Calculated properties

crystal & space group & system & functional & remark & result \\
\hline
half-Heusler ScAuSn & F-43m, #216 & n-type conduction & HSE06+SOC & - & Seebeck coefficient at 300 K and a carrier concentration of 1e+18 cm⁻³ -182 μV K⁻¹; Seebeck coefficient at 300 K and a carrier concentration of 1e+19 cm⁻³ -329 μV K⁻¹; Seebeck coefficient at 300 K and a carrier concentration of 1e+20 cm⁻³ -155 μV K⁻¹; Seebeck coefficient at 300 K and a carrier concentration of 1e+21 cm⁻³ -39 μV K⁻¹ \\
BaAg2SnSe3S & P1, #1 & holes in the valence band & r2SCAN+SOC & The undoped crystal's own electrons and holes change the coefficient by 10 μV/K or more up to 10¹⁸ per cm³ at 600 K and up to 10¹⁹ at 900 K, and the second set's often at heavier doping and lower temperature too. Those values hang on the gap, and on giving electrons and holes the same relaxation time. r2SCAN usually makes a gap too narrow. HSE06 gives these bands a gap of 0.98 eV & Seebeck coefficient at 300 K and a carrier concentration of 1e+18 cm⁻³ 382 μV K⁻¹; Seebeck coefficient at 300 K and a carrier concentration of 1e+19 cm⁻³ 194 μV K⁻¹; Seebeck coefficient at 300 K and a carrier concentration of 1e+20 cm⁻³ 61 μV K⁻¹ \\
C18H26K2N2O4S4 & P-1 & electrons & HSE06+SOC & - & Seebeck coefficient at 300 K and a carrier concentration of 1e+18 cm⁻³ -689 μV K⁻¹; Seebeck coefficient at 300 K and a carrier concentration of 1e+19 cm⁻³ -490 μV K⁻¹; Seebeck coefficient at 300 K and a carrier concentration of 1e+20 cm⁻³ -291 μV K⁻¹; Seebeck coefficient at 300 K and a carrier concentration of 1e+21 cm⁻³ -84 μV K⁻¹ \\
Zr2Ni2AlBi & I-42d, #122 & n-type conduction & r2SCAN+SOC & The undoped crystal's own electrons and holes change the coefficient by 10 μV/K or more up to 10¹⁸ per cm³ at 600 K and up to 10¹⁹ at 900 K, and the second set's often at heavier doping and lower temperature too. Those values hang on the gap, and on giving electrons and holes the same relaxation time. HSE06 gives these bands a gap of 0.68 eV & Seebeck coefficient at 300 K and a carrier concentration of 1e+18 cm⁻³ -549 μV K⁻¹; Seebeck coefficient at 300 K and a carrier concentration of 1e+19 cm⁻³ -355 μV K⁻¹; Seebeck coefficient at 300 K and a carrier concentration of 1e+20 cm⁻³ -181 μV K⁻¹; Seebeck coefficient at 300 K and a carrier concentration of 1e+21 cm⁻³ -50 μV K⁻¹ \\
Hg2SnSe4 & I-4, #82 & holes in the valence band & r2SCAN+SOC & The undoped crystal's own electrons and holes change the coefficient by 10 μV/K or more up to 10¹⁸ per cm³ at 600 K and up to 10¹⁹ at 900 K, and the second set's often at heavier doping and lower temperature too. Those values, of which some even have their sign reversed, hang on the gap, and on giving electrons and holes the same relaxation time. r2SCAN usually makes a gap too narrow. HSE06 gives these bands a gap of 0.91 eV & Seebeck coefficient at 300 K and a carrier concentration of 1e+18 cm⁻³ 435 μV K⁻¹; Seebeck coefficient at 300 K and a carrier concentration of 1e+19 cm⁻³ 260 μV K⁻¹; Seebeck coefficient at 300 K and a carrier concentration of 1e+20 cm⁻³ 135 μV K⁻¹; Seebeck coefficient at 300 K and a carrier concentration of 1e+21 cm⁻³ 55 μV K⁻¹ \\
Si2ON2 & Cmc21 & electrons & r2SCAN+SOC & - & Seebeck coefficient at 300 K and a carrier concentration of 1e+18 cm⁻³ -394 μV K⁻¹; Seebeck coefficient at 300 K and a carrier concentration of 1e+19 cm⁻³ -205 μV K⁻¹; Seebeck coefficient at 300 K and a carrier concentration of 1e+20 cm⁻³ -64 μV K⁻¹ \\
ordered Ga0.25Al0.75P & P-43m, #215 & n-type conduction & HSE06+SOC & - & Seebeck coefficient at 300 K and a carrier concentration of 1e+18 cm⁻³ -493 μV K⁻¹; Seebeck coefficient at 300 K and a carrier concentration of 1e+19 cm⁻³ -297 μV K⁻¹; Seebeck coefficient at 300 K and a carrier concentration of 1e+20 cm⁻³ -120 μV K⁻¹; Seebeck coefficient at 300 K and a carrier concentration of 1e+21 cm⁻³ -35 μV K⁻¹ \\
Ru2Si3 & Pbcn & electrons & HSE06+SOC & - & Seebeck coefficient at 300 K and a carrier concentration of 1e+18 cm⁻³ -567 μV K⁻¹; Seebeck coefficient at 300 K and a carrier concentration of 1e+19 cm⁻³ -370 μV K⁻¹; Seebeck coefficient at 300 K and a carrier concentration of 1e+20 cm⁻³ -183 μV K⁻¹; Seebeck coefficient at 300 K and a carrier concentration of 1e+21 cm⁻³ -44 μV K⁻¹ \\
RbZn(HSeO3)2Cl & P2/c & electrons & HSE06+SOC & - & Seebeck coefficient at 300 K and a carrier concentration of 1e+18 cm⁻³ -516 μV K⁻¹; Seebeck coefficient at 300 K and a carrier concentration of 1e+19 cm⁻³ -320 μV K⁻¹; Seebeck coefficient at 300 K and a carrier concentration of 1e+20 cm⁻³ -139 μV K⁻¹; Seebeck coefficient at 300 K and a carrier concentration of 1e+21 cm⁻³ -33 μV K⁻¹ \\
AsOF3 & P1 & electrons & HSE06+SOC & - & Seebeck coefficient at 300 K and a carrier concentration of 1e+18 cm⁻³ -454 μV K⁻¹; Seebeck coefficient at 300 K and a carrier concentration of 1e+19 cm⁻³ -260 μV K⁻¹; Seebeck coefficient at 300 K and a carrier concentration of 1e+20 cm⁻³ -97 μV K⁻¹; Seebeck coefficient at 300 K and a carrier concentration of 1e+21 cm⁻³ -25 μV K⁻¹ \\
strontium peroxide & Pnma, #62 & n-type conduction & r2SCAN+SOC & - & Seebeck coefficient at 300 K and a carrier concentration of 1e+18 cm⁻³ -567 μV K⁻¹; Seebeck coefficient at 300 K and a carrier concentration of 1e+19 cm⁻³ -370 μV K⁻¹; Seebeck coefficient at 300 K and a carrier concentration of 1e+20 cm⁻³ -185 μV K⁻¹; Seebeck coefficient at 300 K and a carrier concentration of 1e+21 cm⁻³ -59 μV K⁻¹ \\
BiScTeO6 & P-31c, #163 & n-type conduction & HSE06+SOC & - & Seebeck coefficient at 300 K and a carrier concentration of 1e+18 cm⁻³ -418 μV K⁻¹; Seebeck coefficient at 300 K and a carrier concentration of 1e+19 cm⁻³ -228 μV K⁻¹; Seebeck coefficient at 300 K and a carrier concentration of 1e+20 cm⁻³ -104 μV K⁻¹; Seebeck coefficient at 300 K and a carrier concentration of 1e+21 cm⁻³ -63 μV K⁻¹ \\
ordered CuAlTe1.5Se0.5 & C2, #5 & n-type conduction & r2SCAN+SOC & - & Seebeck coefficient at 300 K and a carrier concentration of 1e+18 cm⁻³ -280 μV K⁻¹; Seebeck coefficient at 300 K and a carrier concentration of 1e+19 cm⁻³ -115 μV K⁻¹; Seebeck coefficient at 300 K and a carrier concentration of 1e+20 cm⁻³ -68 μV K⁻¹ \\
HgZnSe2 & I-42d & holes & HSE06+SOC & - & Seebeck coefficient at 300 K and a carrier concentration of 1e+18 cm⁻³ 477 μV K⁻¹; Seebeck coefficient at 300 K and a carrier concentration of 1e+19 cm⁻³ 285 μV K⁻¹; Seebeck coefficient at 300 K and a carrier concentration of 1e+20 cm⁻³ 121 μV K⁻¹; Seebeck coefficient at 300 K and a carrier concentration of 1e+21 cm⁻³ 44 μV K⁻¹ \\
Al3BC & P6_3/mmc, #194 & n-type conduction & HSE06+SOC & - & Seebeck coefficient at 300 K and a carrier concentration of 1e+18 cm⁻³ -438 μV K⁻¹; Seebeck coefficient at 300 K and a carrier concentration of 1e+19 cm⁻³ -245 μV K⁻¹; Seebeck coefficient at 300 K and a carrier concentration of 1e+20 cm⁻³ -90 μV K⁻¹; Seebeck coefficient at 300 K and a carrier concentration of 1e+21 cm⁻³ -30 μV K⁻¹ \\
ordered Ba0.5Ca0.5CO3 & P2_1/m, #11 & holes in the valence band & r2SCAN+SOC & - & Seebeck coefficient at 300 K and a carrier concentration of 1e+18 cm⁻³ 649 μV K⁻¹; Seebeck coefficient at 300 K and a carrier concentration of 1e+19 cm⁻³ 451 μV K⁻¹; Seebeck coefficient at 300 K and a carrier concentration of 1e+20 cm⁻³ 256 μV K⁻¹; Seebeck coefficient at 300 K and a carrier concentration of 1e+21 cm⁻³ 82 μV K⁻¹ \\
BaCaMgTe3 & Cmcm, #63 & holes in the valence band & r2SCAN+SOC & - & Seebeck coefficient at 300 K and a carrier concentration of 1e+18 cm⁻³ 440 μV K⁻¹; Seebeck coefficient at 300 K and a carrier concentration of 1e+19 cm⁻³ 251 μV K⁻¹; Seebeck coefficient at 300 K and a carrier concentration of 1e+20 cm⁻³ 118 μV K⁻¹; Seebeck coefficient at 300 K and a carrier concentration of 1e+21 cm⁻³ 40 μV K⁻¹ \\
SbSe & Imm2 & holes & r2SCAN+SOC & The undoped crystal's own electrons and holes change the coefficient by 10 μV/K or more up to 10²⁰ per cm³ at 300 K, up to 10²⁰ at 600 K and up to 10²⁰ at 900 K, and the second set's often at heavier doping and lower temperature too. Those values, of which some even have their sign reversed, hang on the overlap, and on giving electrons and holes the same relaxation time. r2SCAN can close a real gap. HSE06 gives these bands a gap of 0.02 eV & Seebeck coefficient at 300 K and a carrier concentration of 1e+18 cm⁻³ 41 μV K⁻¹; Seebeck coefficient at 300 K and a carrier concentration of 1e+19 cm⁻³ 70 μV K⁻¹; Seebeck coefficient at 300 K and a carrier concentration of 1e+20 cm⁻³ 110 μV K⁻¹; Seebeck coefficient at 300 K and a carrier concentration of 1e+21 cm⁻³ 43 μV K⁻¹ \\
UO2(H2AsO4)2·H2O & C2/c, #15 & n-type conduction & HSE06+SOC & The electrons are so heavy that they may hop rather than move in bands, which the calculation assumes & Seebeck coefficient at 300 K and a carrier concentration of 1e+18 cm⁻³ -794 μV K⁻¹; Seebeck coefficient at 300 K and a carrier concentration of 1e+19 cm⁻³ -596 μV K⁻¹; Seebeck coefficient at 300 K and a carrier concentration of 1e+20 cm⁻³ -397 μV K⁻¹; Seebeck coefficient at 300 K and a carrier concentration of 1e+21 cm⁻³ -192 μV K⁻¹ \\
Sr2CuGaO3S & P4/nmm, #129 & n-type conduction & HSE06+SOC & - & Seebeck coefficient at 300 K and a carrier concentration of 1e+18 cm⁻³ -346 μV K⁻¹; Seebeck coefficient at 300 K and a carrier concentration of 1e+19 cm⁻³ -163 μV K⁻¹; Seebeck coefficient at 300 K and a carrier concentration of 1e+20 cm⁻³ -45 μV K⁻¹ \\
indium niobate & C2/m, #12 & holes in the valence band & HSE06+SOC & - & Seebeck coefficient at 300 K and a carrier concentration of 1e+18 cm⁻³ 697 μV K⁻¹; Seebeck coefficient at 300 K and a carrier concentration of 1e+19 cm⁻³ 498 μV K⁻¹; Seebeck coefficient at 300 K and a carrier concentration of 1e+20 cm⁻³ 301 μV K⁻¹; Seebeck coefficient at 300 K and a carrier concentration of 1e+21 cm⁻³ 112 μV K⁻¹ \\
CaTiN2 & Pmmn, #59 & holes in the valence band & r2SCAN+SOC & The undoped crystal's own electrons and holes change the coefficient by 10 μV/K or more up to 10¹⁸ per cm³ at 900 K, and the second set's often at heavier doping and lower temperature too. Those values hang on the gap, and on giving electrons and holes the same relaxation time. r2SCAN usually makes a gap too narrow. HSE06 gives these bands a gap of 1.84 eV & Seebeck coefficient at 300 K and a carrier concentration of 1e+18 cm⁻³ 459 μV K⁻¹; Seebeck coefficient at 300 K and a carrier concentration of 1e+19 cm⁻³ 270 μV K⁻¹; Seebeck coefficient at 300 K and a carrier concentration of 1e+20 cm⁻³ 133 μV K⁻¹; Seebeck coefficient at 300 K and a carrier concentration of 1e+21 cm⁻³ 40 μV K⁻¹ \\
In5SnSb3Te & P1, #1 & n-type conduction & HSE06+SOC & - & Seebeck coefficient at 300 K and a carrier concentration of 1e+18 cm⁻³ -68 μV K⁻¹; Seebeck coefficient at 300 K and a carrier concentration of 1e+19 cm⁻³ -29 μV K⁻¹ \\
scheelite-type barium molybdate & - & n-type conduction & r2SCAN+SOC & - & Seebeck coefficient at 300 K and a carrier concentration of 1e+18 cm⁻³ -705 μV K⁻¹; Seebeck coefficient at 300 K and a carrier concentration of 1e+19 cm⁻³ -507 μV K⁻¹; Seebeck coefficient at 300 K and a carrier concentration of 1e+20 cm⁻³ -313 μV K⁻¹; Seebeck coefficient at 300 K and a carrier concentration of 1e+21 cm⁻³ -148 μV K⁻¹ \\